PBEsol ΔSCF on r2SCAN+rVV10 geometries predicts that a surface Al atom (bonded to 3 O, and to O of the adsorbate; 0.2 Å below the adsorbate-free surface's top heavy atom) beside intact adsorbed EtOH on bare a-Al$_{2}$O$_{3}$ (areal coverage of 0.90 per square nanometer) (remark: one small patch, and a learned potential made the glass; its calibration, in a metal, may not carry over; at best metastable, as a reacted form is lower) has an E$_{B}$(Al 2p3/2) (adsorbate-free surface E$_{vac}$ = 0, calibrated to one experimental line) of 79.35 eV.
r2SCAN ΔSCF on r2SCAN+rVV10 geometries gives an Al atom (bonded to O and 2 C, and to O of the surface) of intact adsorbed AlMe2(OiPr) on bare anatase TiO2(101) (coverage 0.86 per nm²) (remark: its lab check passed, but had no case like this; its calibration, in a metal, may not carry over) an E$_{B}$(Al 2p3/2) (adsorbate-free surface E$_{vac}$ = 0, calibrated to one experimental line) of 78.42 eV.
PBEsol ΔSCF on r2SCAN+rVV10 geometries gives a surface Al atom (bonded to 3 N and F; 1.8 Å below the adsorbate-free surface's top heavy atom; one of 2 alike) beside intact adsorbed MeOH on AlN(0001), with three F for every four top Al atoms (coverage 1.00 per nm²) (remark: its lab check passed, but had no case like this; the slab has an unscreened polarization field; the slab's own field lowers the top's lines by roughly 0.55 eV against the substrate's; its calibration, in a metal, may not carry over; a bond of the surface opens) an E$_{B}$(Al 2p3/2) (adsorbate-free surface E$_{vac}$ = 0, calibrated to one experimental line) of 80.83 eV.
HSE06 ΔSCF on r2SCAN+rVV10 geometries predicts that an Al atom (bonded to O and 2 C, and to N of the surface) of intact adsorbed AlMe2(OiPr) on bare β-Si3N4(0001) (coverage 0.67 per nm²) (remark: its lab check passed, but had no case like this; the surface is metastable, as it has a lower form; its calibration, in a metal, may not carry over; at best metastable, as a reacted form is lower) has an E$_{B}$(Al 2p3/2) (adsorbate-free surface E$_{vac}$ = 0, calibrated to one experimental line) of 80.84 eV.
RPBE ΔSCF on r2SCAN+rVV10 geometries predicts that a surface Al atom (bonded to H and 9 Al; 0.2 Å above the adsorbate-free surface's top heavy atom) beside the adsorbed product of the step NH2* → NH* + H* (earlier: NH2 is adsorbed alone) on bare Al(111) (coverage 0.91 per nm²) (remark: its lab check passed, but had no case like this; the product may have lower forms) has an Al 2p3/2 binding energy (referenced to the Fermi level, calibrated to one measured line) of 72.48 eV and an E$_{B}$(Al 2p3/2) − E$_{B}$(substrate Al 2p3/2) of -0.17 eV.